SCAN predicts that HfMoWTiO8 in Pm (remark: doubtful: it includes the strain energy of another functional's geometry) has an enthalpy of mixing ΔH_mix from the P2/m end members HfW2TiO8 and HfMo2TiO8 of -10.47 meV per atom.